C6H16N2O7P2Zn in P-1, No. 2 was studied in r²SCAN+rVV10, where its formation energy per atom equals -0.77 eV per atom.

Within r²SCAN, La3Rh2(CN)2N in I4/mmm, No. 139 is found to have a La-5d N(EF) per eV per La atom of 0.30, a La-4f N(EF) per eV per La atom of 0.053, a Rh-4d N(EF) per eV per Rh atom of 0.30, a C-2p N(EF) per eV per C atom of 0.11 and a N-2p N(EF) per eV per N atom of 0.053.

Within r²SCAN, Ca2IrPd3As4 in P-4m2, No. 115 is found to have a bulk resistivity times mean free path along the axis where the product is largest of 29.9 ×10⁻¹⁶ Ω m².

ordered Tl2Te0.5Se2.5 in I4/m, No. 87 was studied in r²SCAN+rVV10, where its Te 5p-band center vs. EF (occupied states) equals -4.24 eV, its selenium 4p occupation number per atom equals 4.4 and its Se 4p-band center vs. EF (occupied states) equals -2.78 eV.

MnPdTe3 in Pm was studied in r²SCAN+rVV10, where its tellurium 5p occupation number per atom equals 4.3 and its Te 5p-band center vs. EF (occupied states) equals -3.04 eV.

double perovskite La2MgTiO6 was studied in r²SCAN, where its formation energy per atom equals -3.57 eV per atom.

Within r²SCAN+U, Sr2MnCmO6 in P21/c is found to have a computed Eg (with SOC) of 0.00 eV.

CsLiTiCl6 in P312 was studied in r²SCAN+SOC, where its energy separation of the spin-split valence bands equals 3 meV and its spin-orbit-induced spin splitting in the conduction band equals 0.00 meV.

YMg4Cu in Pmma, No. 51 was studied in r²SCAN, where its spectral width of the indefinite-permittivity range equals 0.00 eV and its average interband ε₂ between 800 and 2500 nm equals 50.

Within r²SCAN, K6LiFe24S26Cl in Pmm2 is found to have a minimum iron–sulfur bond distance d_min of 2.28 Å, a minimum lithium–sulfur bond distance d_min of 2.49 Å and a minimum potassium–chlorine bond distance d_min of 3.10 Å.

Zr3Fe4Ge2Si2 in Immm, No. 71 was studied in HSE, where its computed Eg equals 0.00 eV.

Pd9Au2Bi in P4/mmm, No. 123 was studied in r²SCAN, where its elastic tensor component C11 equals 195 GPa, its elastic tensor component C12 equals 145 GPa, its elastic tensor component C13 equals 152 GPa, its elastic tensor component C33 equals 191 GPa, its elastic tensor component C44 equals 68.2 GPa and its elastic tensor component C66 equals 48.5 GPa.

Ca2Zn3Al in Cm, No. 8 was studied in r²SCAN, where its unscreened plasma energy of the conduction electrons equals 4.20 eV, its unscreened plasma energy (minimum over polarisation directions) equals 3.24 eV, its lowest plasmon energy ħω_pl equals 12.22 eV, its −ε1/ε2 at 633 nm equals 0.46, its solar absorptivity of the opaque material equals 34 % and its light transmittance τv of a 10 nm layer equals 24 %.

Sc6Ru5Zn in Immm, No. 71 was studied in r²SCAN, where its bulk resistivity times mean free path along the axis where the product is largest equals 13.6 ×10⁻¹⁶ Ω m².

Sc6PdPt5 in Cmmm, No. 65 was studied in r²SCAN, where its light transmittance τv of a 10 nm layer equals 55 %, its spectral width of the indefinite-permittivity range equals 0.00 eV and its average interband ε₂ between 800 and 2500 nm equals 12.

ZnHfN2 in I41/amd was studied in r²SCAN shifted to the HSE06 gap, where its computed blueshift of the absorption onset from the bandgap equals 0.84 eV, its threshold energy for direct absorption of 10 per micrometer equals 3.88 eV, its direct absorption coefficient at 589 nm equals 0.00 per μm and its ideal PCE at 0.5 μm absorber thickness (direct transitions only) equals 3.4 %.